Simulation summary

bare W(110) surface, reaction Ru(tmm)(CO)3 → C7H5O3Ru* + H* (by C-H scission; Ru(tmm)(CO)3 = tricarbonyl(trimethylenemethane)ruthenium) at a full inhibitor layer of trimethoxy(propyl)silane (bound by Si(nPr)(OMe)3 → SiC5H13O2* + CH2O* + ½ H2; 2.0 per nm²), simulation cell cross-section 1.48 nm² by optB88-vdW//r2SCAN+rVV10 (remark: not checked against measurements; the inhibitors move aside, over an unknown barrier) -> ΔE, separated reactants → adsorbed products 0.24 eV
amorphous Si3N4, reaction Si-N + HF → Si-F + H-N of one molecule with one Si-N bond, at one 1.74 Å bond picked as typical, with the attacked Si bonded to 4 N, and the leaving N to 3 Si at angles of 93° and 145° to the bond by r2SCAN on r2SCAN+rVV10 geometries (remark: the same calculation in r2SCAN+rVV10 missed its lab check on reaction energies; a learned potential made the glass; the molecule splits at another bond first; the attacked bond doesn't fully break) -> E(product) − E(empty glass) − E(free molecule) 0.23 eV
Mo(110): cyclo[CH(CH2CH3)CH2CH2CH2CH2CH2]* → cyclo[C(CH2CH3)CH2CH2CH2CH2CH2]* + H* by rev-vdW-DF2 (remark: not checked against measurements) -> ΔEr (each adsorbed species calculated separately) -0.09 eV
SiH3CH2CHCH2(ads) → CH2CHCH2(ads) + SiH3(ads) on RhSi(011) with Si termination, MnP structure type, axes b < a < c by r2SCAN+rVV10//rev-vdW-DF2 (remark: not checked against measurements) -> ΔEr (each adsorbed species calculated separately) -1.10 eV
(001)-oriented monoclinic HfO2 with an aminated surface of 3.8 NH2 bridges and 3.8 OH bridges per nm², reaction NH2* + aniline → NHPh* + NH3, simulation cell cross-section 1.06 nm² by rev-vdW-DF2//r2SCAN+rVV10 (remark: not checked against measurements; the slab has a lower form) -> ΔE, separated reactants → adsorbed products -0.07 eV, reaction energy between isolated reactants and isolated products 0.17 eV, E_des of the gaseous product 0.24 eV
otherwise chlorine-terminated Si(001)-2×1 surface, reaction In(CH3)3(g) → In(CH3)2* + CH3* (dissociative adsorption) at the two atoms of one dimer (bare Si and bare Si), slab area 2.36 nm² per cell by r2SCAN+rVV10 (remark: not checked against measurements) -> relative energy of the product (non-interacting reactants taken as zero) -3.55 eV
surface reaction MoO(OH)Br2_ads → MoOBr2_ads + OH_ads on Mo3Si(110), Si termination by optB88-vdW//rev-vdW-DF2 (remark: this method puts whole depositions too far uphill) -> ΔEr (each adsorbed species calculated separately) -0.03 eV
amorphous SiO2 with 4.1 OH/nm², reaction O-H* + HfCp(NMe2)3 → O-Hf(C5H5)(NMe2)2* + HNMe2 (HfCp(NMe2)3 = (cyclopentadienyl)tris(dimethylamido)hafnium), simulation cell cross-section 1.45 nm² by HSE06-D3(BJ)//r2SCAN+rVV10 (remark: not checked against measurements; one patch of a glass that a learned potential made; the slab has a lower form) -> ΔE, separated reactants → adsorbed products -2.02 eV, reaction energy between isolated reactants and isolated products -1.90 eV, E_des of the gaseous product 0.12 eV
formation of Ru(acac)* and acac* from Ru(acac)2* on Ru(0001), acac: acetylacetonate by optB88-vdW//rev-vdW-DF2 (remark: this method puts whole depositions too far uphill) -> ΔEr (each adsorbed species calculated separately) 0.10 eV
Hf2Si2O5N2 glass, reaction Si-O + H2O → Si-OH + H-O of one molecule with one Si-O bond, a single typical 1.59 Å bond between the attacked Si (bound to 3 O, 1 N) and the leaving O (bound to 2 Si, bond angle 171°) by r2SCAN on r2SCAN+rVV10 geometries (remark: the same calculation in r2SCAN+rVV10 missed its lab check on reaction energies; a learned potential made the glass; other bonds change too; the search is unsure in glasses with a metal; the attacked bond doesn't fully break) -> E(product) − E(empty glass) − E(free molecule) 1.00 eV
NH3(a) + F(a) → NH2(a) + HF(a) on CsCl-type RuSi(110) (Ru/Si-terminated) by rev-vdW-DF2 (remark: not checked against measurements) -> ΔEr (each adsorbed species calculated separately) 1.32 eV
the reaction Rh(CH2CHCH2)3* + O* → Rh(CH2CHCH2)2* + CH2CHCH2O* on Rh(111) by optB88-vdW//rev-vdW-DF2 (remark: this method puts whole depositions too far uphill) -> ΔEr (each adsorbed species calculated separately) -1.75 eV
the reaction Ti(NH3)Br4* → TiBr4* + NH3* on N/Ti-terminated TiN(100) by rev-vdW-DF2 (remark: this method puts whole depositions too far uphill) -> ΔEr (each adsorbed species calculated separately) 0.03 eV
the reaction CH3CH(CH3)NCHCNC(CH2)CH3* → CH3CH(CH3)NCHCNC(CH2)CH2* + H* on Ni(111) by rev-vdW-DF2 (remark: not checked against measurements) -> ΔEr (each adsorbed species calculated separately) -0.13 eV
otherwise H-covered Ge(001)-2×1 under −3.0% in-plane strain, reaction Cl* + H* → HCl(g) (recombinative desorption) with one atom from each of two neighbouring top atoms that aren't dimerised (GeH-Cl and GeH-H), periodic surface cell, 2.41 nm² by rev-vdW-DF2//r2SCAN+rVV10 (remark: not checked against measurements) -> reaction energy ΔEr to the isolated products 0.45 eV, ΔE(ads. products), pre-desorption reaction energy 0.31 eV, desorption energy of the gas-phase product 0.14 eV
BF* + H* → HF* + B* on Ir(111) by RPBE//rev-vdW-DF2 (remark: not checked against measurements) -> ΔEr (each adsorbed species calculated separately) 2.09 eV